BaMgSi (Pnma) was studied in r2SCAN, where its formation energy per atom equals -0.42 eV atom⁻¹.
Within r2SCAN, TmP5 (P21/m) is found to have a formation energy per atom of -0.64 eV atom⁻¹.
Within r2SCAN, La2NiCuC (P4/mmm) is found to have a formation energy per atom of -0.21 eV atom⁻¹.
PdTiF6 (R-3) was studied in r2SCAN, where its formation energy per atom equals -2.83 eV atom⁻¹.
YFe6Ga6 (Immm) was studied in r2SCAN, where its formation energy per atom equals -0.28 eV atom⁻¹.
CdSnSBr2 (Cmcm) was studied in r2SCAN+rVV10, where its formation energy per atom equals -0.84 eV atom⁻¹.
Within r2SCAN, Y2MnAg (P4/mmm) is found to have a formation energy per atom of -0.16 eV atom⁻¹.
Within r2SCAN, Ti6Fe7Al16 (Fm-3m) is found to have a formation energy per atom of -0.33 eV atom⁻¹.
Zr2PS (R3m) was studied in r2SCAN, where its formation energy per atom equals -1.61 eV atom⁻¹.
Within r2SCAN+rVV10, Rb2Mg3SiAs4 (C222) is found to have a formation energy per atom of -0.69 eV atom⁻¹.
BaCu2SbAs (P4/nmm) was studied in r2SCAN, where its formation energy per atom equals -0.57 eV atom⁻¹.
Ba2Cu3Ge5 (Ibam) was studied in r2SCAN, where its formation energy per atom equals -0.34 eV atom⁻¹.
AgGeS2 (Pmn21) was studied in r2SCAN, where its formation energy per atom equals -0.20 eV atom⁻¹.
Within r2SCAN, Sc2NbRh5 (Pbam) is found to have a formation energy per atom of -0.76 eV atom⁻¹.
Na4UTe5 (I4/m) was studied in r2SCAN+rVV10, where its formation energy per atom equals -0.93 eV atom⁻¹.
Within r2SCAN+rVV10, C13H12BrCl2NO5 (P-1) is found to have a formation energy per atom of -0.26 eV atom⁻¹.